Within DFT (PBEsol), Cs2SrCdCl6 (space group Fm-3m, No. 225) (biaxially strained by +0.8% in the (110) plane) is found to have a theoretical minimum direct band gap of 4.148 eV.
Within HISS, MgCdZn2O4 (space group R3m, No. 160) is found to have a theoretical minimum direct band gap of 2.807 eV.
Cd2Hg2SSe3 (space group P3m1, No. 156) was studied in HSE06 hybrid DFT, where its theoretical minimum direct band gap equals 0.559 eV and its reciprocal of the direction-averaged inverse hole effective mass equals 0.171 mₑ.
Within HSE06 hybrid DFT, ZrTi2Ni3Si3 (space group P3m1) is found to have a theoretical minimum direct band gap of 1.434 eV.
Within PBE0, MgGaAsO (space group Pca21, No. 29) is found to have a theoretical minimum direct band gap of 2.552 eV.
SrSeS (space group Cmcm) was studied in GLLB-SC, where its theoretical minimum direct band gap equals 1.845 eV.
Within HSE06 hybrid DFT, CaGaAsO (space group P63mc, No. 186) (constrained to the CaAlAsO lattice) is found to have a theoretical minimum direct band gap of 2.651 eV.
Ga6As5Sb (space group P-4m2, No. 115) was studied in B3PW91, where its theoretical minimum direct band gap equals 1.280 eV.